formula & space group & case & functional & remark & result \\
\hline
the reaction BH3* → BH2* + H* on Mo(110) precovered with 8.9 Cl per nm² & - & 1.12 nm² cell & RPBE//rev-vdW-DF2 & - & ΔE$_a$,app (covered − clean), with gas-phase reference states 2.08 eV \\
cell of 8 TiO$_2$ units in the α-PbO$_2$ structure with 1 Ti exchanged for In and 1 O for F & - & relaxed to zero stress, lowest-energy configuration sampled & LDA & the same calculation in r2SCAN+rVV10 missed its lab check; these methods wrongly put other TiO2 phases below rutile; the α-PbO2-type cell's phonons weren't tested & E$_{rel}$ (rutile reference) -21.6 meV per formula unit \\
reaction of Ru(CH$_2$CHCH$_2$)* with O* forming Ru* and CH$_2$CHCH$_2$O* on Ru(0001) & - & - & harmonic transition-state theory on rev-vdW-DF2 & this method missed its lab check on barriers; the saddle is only one stage's, and another may be higher; DFT didn't follow the whole path & log10 of the forward reaction rate per site in s⁻¹ at unit coverages and 200 °C -10.2; log10 of the forward reaction rate per site in s⁻¹ at unit coverages and 300 °C -6.2; log10 of the forward reaction rate per site in s⁻¹ at unit coverages and 400 °C -3.5; log10 of the reverse reaction rate per site in s⁻¹ at unit coverages and 300 °C 2.8 \\
an isolated pair of neutral Ne atoms & - & lowest electronic state found, spin-unrestricted & scalar-relativistic r²SCAN & - & ⟨S²⟩ value at R = 0.1 Å 2.00; ⟨S²⟩ value at R = 0.125 Å 0.30; ⟨S²⟩ value at R = 0.15 Å 0.00; ⟨S²⟩ value at R = 0.2 Å 0.00; ⟨S²⟩ value at R = 0.25 Å 2.03; ⟨S²⟩ value at R = 0.3 Å 6.04 \\
monoclinic HfO$_2$ & - & substitutional Ca impurity at the Hf site (Ca$_\text{Hf}$), overall spin moment 0 μB when the defect charge is 0, 1 μB when it is -1, metastable arrangement when it is -1 & HSE06 & one charge is never the lowest (negative U); the carrier changes its orbital on the way; one vibration describes it poorly; from an extrapolated curve; such barriers missed their lab check, and real ones can be far lower & classical activation energy for electron capture at charge 0, from the CC diagram 0.01 eV; Marcus-theory energy barrier to electron capture, initial charge 0 0.02 eV \\
a-InGaZnO$_4$ (cooling rate 270 K/ps) & - & In atom (bonded to 5 O; to 6 O without the defect; 2.29 Å from the defect) at an O vacancy (charge 0; the missing O was bonded to 2 In and 1 Zn; nearest metals Zn at 1.7 Å, In at 1.8 Å, In at 2.3 Å, Ga at 3.2 Å and Ga at 3.2 Å) & r2SCAN & not checked against measurements; a learned potential made the glass; with the core hole its sign may differ & ΔE$_B$(In 1s, initial state) with respect to the pristine-film In average -0.15 eV; initial-state ΔBE(In 1s) vs. the same atom without the defect 0.51 eV \\
gaseous SnMe3(OH) & - & name: hydroxotrimethyltin & PBE0-D3(BJ)//ωB97X-D3(BJ) & not checked against measurements; the ion is at best metastable & adiabatic electron affinity -0.35 eV; vertical detachment energy of the anion 1.05 eV \\
antipolar Pbca Hf$_{0.5}$Zr$_{0.5}$O$_2$ (210) slab in vacuum (12 cation layers) & - & Miller indices referred to a 10.0 × 5.2 × 5.1 Å cell, alternating Hf and Zr planes, clean surface & r²SCAN+rVV10 & not checked against measurements; the k-mesh can miss a band edge & ionization energy (IE) on the side with the higher vacuum energy 5.88 eV; E$_{vac}$ − E$_{VBM}$ at the surface with the lower E$_{vac}$ 5.70 eV; higher-vacuum-level-side electron affinity 1.99 eV; E$_{EA}$ on the low-vacuum-level side of the slab 1.81 eV; computed band-gap energy (counting any surface states) 3.89 eV \\
the reaction AlH(acac)* → AlH* + acac* on Cu(111) & - & acac: acetylacetonate & harmonic transition-state theory on RPBE//rev-vdW-DF2 & - & log₁₀ of the forward rate constant k$_f$ (s⁻¹) at 200 °C -11.9; log₁₀ of the forward rate constant k$_f$ (s⁻¹) at 300 °C -7.4; log₁₀ of the forward rate constant k$_f$ (s⁻¹) at 400 °C -4.3; log10 of the reverse reaction rate per site in s⁻¹ at unit coverages and 300 °C 11.6 \\
P in place of Ti at the (131) twin boundary in C54-phase TiSi$_2$ & - & 2.74 at./nm² of solute, a < b < c & r²SCAN + Landauer transport & this method missed its lab check on pure metals' clean boundaries; may not be converged & increase in resistance-area product over the clean boundary -0.17 fΩ m²; specific resistance 1.77 fΩ m²; average probability of electron reflection 52.5 %; ballistic Landauer conductance per unit area 0.2962 ×10¹⁵ S/m² \\
amorphous SiO$_2$ with a surface OH concentration of 4.1 per nm² & - & reaction O-H* + (O)2InMe* → (O)3In* + CH4 (later ligand exchange; following O-H* + InMe3 → O-InMe2* + CH4 and then O-H* + O-InMe2* → (O)2InMe* + CH4; the grafted In is bonded to two O of the surface), 1.45 nm² slab cell & r²SCAN+rVV10 & one patch of a glass that a learned potential made & d(H–C) at the TS (bond formed) 1.39 Å; d(In–O) at the TS (bond formed) 2.19 Å; TS bond length of the O–H bond that is cleaved 1.29 Å; TS bond length of the In–C bond that is cleaved 2.31 Å; lower bound on the imaginary frequency of the transition state 1412 cm⁻¹ \\
monoanion [Cu(SO$_4$)(H$_2$O)$_3$]⁻ in water solution & - & roughly tetrahedral, singlet, ligand bound by 1 sulfuryl O; ligand, in any protonation state: sulfate & B3LYP-D4/C-PCM with no outer waters & - & bond length from Cu to the ligand's sulfuryl O 1.998 Å; d$_{min}$(Cu–OH2) 2.026 Å; length of the longest copper–water bond 2.385 Å \\
ZrB$_2$ & No. 191 & migration of the Zr vacancy, self-diffusion, μ limits set by elemental reference phases or by vacancy formation energy reaching zero, no competing compounds included & RPBE on r²SCAN geometries & the same calculation in r2SCAN missed its lab check; may not be converged with the cell's size; diffusion in real samples may be far faster & activation energy for diffusion including vacancy formation in the zirconium-rich limit 10.94 eV; activation energy for diffusion including vacancy formation in the boron-rich limit 7.95 eV \\
dissociative ionization of gas-phase NiI$_2$ by electron impact to give NiI⁺ + I + 2e⁻ & - & - & CCSD(T)//ωB97X-D3(BJ) & not checked against measurements; includes a large, rough spin-orbit shift; a ground state's spin is unsure & thermochemical reaction threshold ΔE(0 K) 11.04 eV \\
Si dangling bond with two N and one O back bonds near the Si(001)/Si$_2$N$_2$O interface & - & 3.4 Å into the amorphous Si2N2O from interface 2, total charge 0, reaction: Si• + H2 → Si-H + H & RPBE & one path at one site in one model; the released atom ends up bonded, not free; not checked against measurements & forward barrier height 0.91 eV \\
RuTi & No. 221 & substitutional Cu impurity at the Ti site (Cu$_\text{Ti}$) & PBEsol on r²SCAN geometries & not checked against measurements; may not be converged with the cell's size & Cu impurity formation energy, referenced to bulk Cu and bulk Ti 1.78 eV \\
perovskite SrTiO$_3$ with 1 Mg and 2 Nb both substituting for Ti per 8 formula units & - & lowest-energy configuration found, zero stress, space group P1, pseudocubic axes with a ≤ b ≤ c & r²SCAN+rVV10 & not checked against measurements; its symmetry isn't settled; omits the quantum motion that keeps real SrTiO3 non-polar; includes local shifts around the defects & mean Ti polar displacement ⟨u$_a$⟩ 0.010 Å; average polar shift of Ti in the b direction 0.020 Å; c component of the average Ti polar displacement 0.051 Å \\
Ta & No. 229 & shear plane (110), shear direction [001], remaining stresses zero & r2SCAN & past the first instability in r2SCAN & Cauchy shear stress τ under 17.5% shear deformation 10.3 GPa; Cauchy shear stress τ under 21% shear deformation 12.3 GPa; Cauchy shear stress τ under 24.5% shear deformation 14.2 GPa; Cauchy shear stress τ under 28% shear deformation 15.7 GPa; Cauchy shear stress τ under 31.5% shear deformation 15.8 GPa; Cauchy shear stress τ under 35% shear deformation 15.7 GPa \\
OH-terminated amorphous Al$_2$O$_3$ (7.2 OH nm⁻²) & - & reaction O-H* + MoO2Cl2 → O-MoO2Cl* + HCl at a full inhibitor layer of butyltrihydroxysilane (bound by Si(nBu)(OH)3 + OH* → SiC4H11O3* + H2O; 3.6 per nm²), less one molecule per cell,, 1.11 nm² supercell, gas pressure 10 Pa & transition-state theory on optB88-vdW//r²SCAN+rVV10 & not checked against measurements; one patch of a glass that a learned potential made; the separated products may be too high; the slab has a lower form; with estimated vibrations & −k$_B$ d ln k$_{des}$/d(1/T) of the gaseous product at 400 °C 0.38 eV; log10 of the desorption rate constant of the gaseous product in s⁻¹ at 400 °C 12.2 \\
clean TiN (100) facet & - & reaction WCl5 → WCl4* + Cl* at a full inhibitor layer of acetylacetone (enol) (bound by Hacac → C5H7O2* + ½ H2; 3.4 per nm²), lateral cell area: 1.78 nm² & rev-vdW-DF2//r²SCAN+rVV10 & not checked against measurements & E$_{TS}$ relative to the separated reactants 0.34 eV; transition-state destabilization by the inhibitor (positive if raised), inhibited minus uninhibited surface at their respective best sites 4.60 eV; E(adsorbed products) − E(separated reactants) -0.43 eV \\
beta-Si$_3$N$_4$ & - & substitutional P impurity at the Si site (P$_\text{Si}$), charge -2, spin 1/2, about C1 symmetry, nucleus: P with 2 N at 1.73 to 1.76 Å, part of the defect and with the most spin & PBEsol on HSE06 geometries & this charge is never the stable one; the isotropic part lacks core polarization; in a test radical the isotropic part was over 25% off the all-electron value & A$_{iso}$(³¹P) 238 MHz; dipolar ³¹P hyperfine coupling T (A∥ = A$_{iso}$ + 2T) 234 MHz \\
gas-phase dissociation Nb(NtBu)H⁻ → Nb(NtBu) + H⁻ & - & - & ωB97M-V//ωB97X-D3(BJ) & not checked against measurements; a ground state's spin is unsure & dissociation energy at 0 K 2.94 eV \\
4H-SiC & - & substitutional Ag impurity at the Si site (Ag$_\text{Si}$), at the h site of Si, total magnetic moment 2 μ_B for q = +1 and 3 μ_B for q = 0 & HSE06 & - & offset ΔQ of the potential energy curve minima for charge states +1 and 0 0.60 amu^½ Å; maximum ionic displacement between the +1 and 0 charge states 0.04 Å \\
reaction Al(Me-amd)(CH3)2* → Al(CH3)2* + Me-amd* on Rh(111) & - & Me-amd: N,N'-dimethylacetamidinate & harmonic transition-state theory on r²SCAN+rVV10//rev-vdW-DF2 & the same calculation in rev-vdW-DF2 missed its lab check on barriers; the slab's lower magnetic state isn't used & log₁₀ of the forward rate constant k$_f$ (s⁻¹) at 200 °C 9.7; log₁₀ of the forward rate constant k$_f$ (s⁻¹) at 300 °C 10.4; log₁₀ of the forward rate constant k$_f$ (s⁻¹) at 400 °C 10.8; log10 of the reverse reaction rate per site in s⁻¹ at unit coverages and 300 °C 9.5; log10 of the reactive sticking probability at 300 °C 0.0 \\